First-principles data

otherwise clean Si(001)-2×1, with one Ge atom just under the site, reaction Cl* + H* → HCl(g) (recombinative desorption) at the two atoms of one dimer (Si-Cl and Si-H), 2.36 nm² cell
functional: rev-vdW-DF2//r2SCAN+rVV10
remark: r2SCAN+rVV10 missed its lab check on barriers; a lower path may exist; no saddle was found
activation energy: 2.65 eV
overall barrier height, largest energy difference between any state and a later, higher one, counting desorption: 2.65 eV

bare Si(100) in the p(2×2) buckled-dimer reconstruction, reaction GeH4 → GeH3* + H*, 1.18 nm² cell
functional: HSE06-D3(BJ)//r2SCAN+rVV10
remark: r2SCAN+rVV10 missed its lab check on barriers; a lower path may exist
transition-state energy relative to the adsorbed state: 0.40 eV
transition-state energy relative to the separated reactants: -0.21 eV

bare Mo(110), reaction Ru(EtCp)(dmpd) → C14H19Ru* + H* (by C-H scission; Ru(EtCp)(dmpd) = (2,4-dimethylpentadienyl)(ethylcyclopentadienyl)ruthenium), 1.12 nm² cell
functional: rev-vdW-DF2//r2SCAN+rVV10
remark: r2SCAN+rVV10 missed its lab check on barriers; a lower path may exist; crowded by its periodic images; the adsorbed molecule has a nearly broken bond
transition-state energy relative to the adsorbed state: 0.72 eV

bare Ge(100)-p(2×2) buckled-dimer surface, etch step CCl4(g) → CCl3 (on 1 Ge) + Cl (on 1 Ge) (CCl4 breaking its C-Cl bond), 1.28 nm² cell
functional: HSE06-D3(BJ)//r2SCAN+rVV10
remark: not checked against measurements
intrinsic barrier from the adsorbed state: 0.43 eV
transition-state energy relative to the separated reactants: -0.14 eV
reverse barrier: 2.83 eV
overall barrier height, max(Ej − Ei) for state j after state i: 0.43 eV

hydroxylated α-cristobalite SiO₂(101) with 4.9 single silanols per nm², reaction O-H* + Ir(EtCp)(cod) → O-Ir(cod)* + EtCpH (first ligand exchange; cod = 1,5-cyclooctadiene), 1.63 nm² cell
functional: ωB97M-V//r2SCAN+rVV10
remark: r2SCAN+rVV10 missed its lab check on barriers; the saddle may be that of another motion
forward reaction barrier from the adsorbed state: 1.68 eV
transition-state energy relative to the separated reactants: 0.66 eV
activation energy of the reverse reaction starting from the adsorbed products: 0.55 eV
overall barrier height, largest energy difference between any state and a later, higher one, counting desorption: 2.67 eV

a-MoO₃ surface (4.1 OH nm⁻²) representing the native oxide of molybdenum, reaction O-H* + MoOF4 → O-MoOF3* + HF, 1.46 nm² cell
functional: ωB97M-V//r2SCAN+rVV10
remark: r2SCAN+rVV10 missed its lab check on barriers; a lower path may exist; from a constrained structure, not a true saddle; one patch of a glass that a learned potential made
transition-state energy relative to the adsorbed state: 0.79 eV
transition-state energy relative to the separated reactants: -0.13 eV

a-HfO₂ slab with 6.7 surface OH per nm², reaction O-H* + MoO2Br2 → O-MoO2Br* + HBr, 1.19 nm² cell
functional: HSE06-D3(BJ)//r2SCAN+rVV10
remark: r2SCAN+rVV10 missed its lab check on barriers; one patch of a glass that a learned potential made
transition-state energy relative to the adsorbed state: 0.79 eV
transition-state energy relative to the separated reactants: -1.27 eV

4H-polytype SiC, (0001) surface with bilayer steps, remaining dangling bonds terminated by H, reaction SiF4(g) → SiF3* + F* (dissociative adsorption; SiF3 goes to the C atom and F to the Si atom) at an atom of a step's edge and a top atom bonded to it (bare C and bare Si), 2.62 nm² cell
functional: HSE06-D3(BJ)//r2SCAN+rVV10
remark: r2SCAN+rVV10 missed its lab check on barriers
forward reaction barrier from the adsorbed state: 0.07 eV
transition-state energy relative to the separated reactants: -0.31 eV
reverse barrier: 2.40 eV
overall kinetic barrier (largest cumulative energy climb between any state and a later one): 0.07 eV

clean C54-TiSi₂(001), reaction Hf(NEtMe)4 → Hf(NEtMe)3* + NEtMe* (with further changes of bonds; Hf(NEtMe)4 = tetrakis(ethylmethylamido)hafnium), 1.57 nm² cell
functional: rev-vdW-DF2//r2SCAN+rVV10
remark: r2SCAN+rVV10 missed its lab check on barriers; includes a rearrangement of the surface; its electronic state is in doubt; other bonds change too; the saddle may be that of another motion; the slab has a lower form
transition-state energy relative to the adsorbed state: 0.46 eV

amorphous Ta₂O₅ with an areal OH density of 4.7 groups/nm², reaction O-H* + AlEt3 → O-AlEt2* + C2H6 (first ligand exchange), 1.27 nm² cell
functional: r2SCAN+rVV10
remark: this method missed its lab check on barriers; one patch of a glass that a learned potential made
forward reaction barrier from the adsorbed state: 0.29 eV
transition-state energy relative to the separated reactants: -1.71 eV
activation energy of the reverse reaction starting from the adsorbed products: 1.05 eV

AlN(0001) with a mixed 3:1 NH₂:NH₃ termination, one group on every top Al atom, reaction Ru(acac)2(CO)2 → Ru(acac)2(CO)* + CO (Ru(acac)2(CO)2 = bis(acetylacetonato)dicarbonylruthenium), 1.00 nm² cell
functional: HSE06-D3(BJ)//r2SCAN+rVV10
remark: r2SCAN+rVV10 missed its lab check on barriers; crowded by its periodic images; the polar slab has an unscreened field
transition-state energy relative to the adsorbed state: 1.85 eV

amorphous Si3N4 with 4.3 NH2 and 4.3 NH per nm², etch step (*N)3SiF + HF(g) + NH3(g) → (*N)2SiF2 + *NH + NH3(g) (HF breaking the Si-N back bond, with NH3 as the proton's relay), at the Si that starts bonded to F at 1.61, N at 1.74, N at 1.74 and N at 1.75 Å, whose 1.74 Å bond breaks, 1.16 nm² cell
functional: HSE06-D3(BJ)//r2SCAN+rVV10
remark: r2SCAN+rVV10 missed its lab check on barriers; a higher saddle may lie on the way; its edge-sharing tetrahedra may be unusually reactive; one patch of a glass that a learned potential made; one site of one small amorphous model; the surface is metastable, as it has a lower form
ΔE‡ relative to the adsorbed reactants: 2.27 eV
transition-state energy relative to the separated reactants: 0.84 eV
reverse barrier height measured from the adsorbed product state: 2.13 eV

Al₂O₃ (amorphous, 7.2 surface F per nm²), reaction F* + aniline → NHPh* + HF, 1.11 nm² cell
functional: ωB97M-V//r2SCAN+rVV10
remark: r2SCAN+rVV10 missed its lab check on barriers; includes a rearrangement of the surface; one patch of a glass that a learned potential made; the slab has a lower form
transition-state energy relative to the adsorbed state: 2.34 eV

clean tetragonal SrTiO₃(001) with SrO as the outermost layer, etch step *Sr + *OH + HBr(g) → *Sr-Br + H2O(g) (HBr turning OH into H2O, with its Br going to Sr; once the site has reacted with 1 HBr), 1.21 nm² cell
functional: RPBE//r2SCAN+rVV10
remark: not checked against measurements; a barrierless path may exist; a higher saddle may lie on the way; no saddle was found
activation energy referenced to the starting configuration of the path: 0.60 eV

amorphous InGaZnO4 with 6.9 OH per nm², reaction O-H* + O-ZrCl3* → (O)2ZrCl2* + HCl (later ligand exchange; following O-H* + ZrCl4 → O-ZrCl3* + HCl; the grafted Zr is bonded to one O and one OH of the surface), 1.16 nm² cell
functional: RPBE//r2SCAN+rVV10
remark: r2SCAN+rVV10 missed its lab check on barriers; a higher saddle may lie on the way; a lower path may exist; no saddle was found; one patch of a glass that a learned potential made
activation energy: 0.98 eV

otherwise adsorbate-free Si(001) 2×1 surface with one Sn atom in the subsurface directly under the adsorption site, reaction Cl* + H* → HCl(g) (recombinative desorption) at the two atoms of one dimer (Si-Cl and Si-H), 2.36 nm² cell
functional: r2SCAN+rVV10
remark: this method missed its lab check on barriers; the saddle may be that of another motion
activation energy: 2.59 eV
activation energy of the reverse reaction starting from the adsorbed products: 0.01 eV
overall barrier height, largest energy difference between any state and a later, higher one, counting desorption: 2.87 eV

bare Cu(111), reaction BuPO3H2 → O2P(OH)Bu* + H* (by O-H scission; BuPO3H2 = butylphosphonic acid), 1.48 nm² cell
functional: RPBE//r2SCAN+rVV10
remark: r2SCAN+rVV10 missed its lab check on barriers
transition-state energy relative to the adsorbed state: 0.91 eV
transition-state energy relative to the separated reactants: 1.13 eV

pristine (100) surface of TiN, reaction IMe → C5H7N2* + H* (by C-H scission, with the H going to the surface's N; IMe = 1,3-dimethylimidazol-2-ylidene), 1.16 nm² cell
functional: r2SCAN+rVV10
remark: this method missed its lab check on barriers
transition-state energy relative to the adsorbed state: 1.00 eV
transition-state energy relative to the separated reactants: -0.58 eV

amorphous Si2N2O with 1.7 NH2, 3.4 OH and 3.4 NH per nm², reaction O-H* + MoCl5 → O-MoCl4* + HCl, 1.18 nm² cell
functional: HSE06-D3(BJ)//r2SCAN+rVV10
remark: r2SCAN+rVV10 missed its lab check on barriers; includes a surface proton's move; its edge-sharing tetrahedra may be unusually reactive; one patch of a glass that a learned potential made; the products lie above the transition state; the saddle may be that of another motion; the slab has a lower form
transition-state energy relative to the adsorbed state: 0.60 eV

fluorinated wurtzite ZnO(10-10), with 11.9 F per nm², ligand transfer F* + Si(CH3)3(NMe2) → NMe2* + SiF(CH3)3, which hands NMe2 to a top Zn atom (originally bonded to 4 F and 1 O), 1.34 nm² cell
functional: HSE06-D3(BJ)//r2SCAN+rVV10
remark: r2SCAN+rVV10 missed its lab check on barriers; a higher saddle may lie on the way; a spin crossing wasn't calculated; the barrier may be largely the molecule's release from another site; the path was followed in a higher electronic state; the surface is metastable, as it has a lower form
intrinsic barrier from the adsorbed state: 1.56 eV
transition-state energy relative to the separated reactants: 0.02 eV

bare Ru(0001), reaction Hacac → C5H7O2* + H* (by C-H scission; Hacac = acetylacetone (enol)), 1.01 nm² cell
functional: RPBE//r2SCAN+rVV10
remark: r2SCAN+rVV10 missed its lab check on barriers
transition-state energy relative to the adsorbed state: 0.05 eV
transition-state energy relative to the separated reactants: 0.49 eV

HfF₄ (100) surface, ligand transfer F* + Hhfac → hfac* + HF, which hands hfac to a top Hf atom (originally bonded to 6 F), 1.52 nm² cell
functional: rev-vdW-DF2//r2SCAN+rVV10
remark: r2SCAN+rVV10 missed its lab check on barriers
intrinsic barrier from the adsorbed state: 0.57 eV
transition-state energy relative to the separated reactants: -0.54 eV
Ea,rev (from the adsorbed products): 0.30 eV
maximum energy climb along the path through desorption, from any state to a later one: 0.67 eV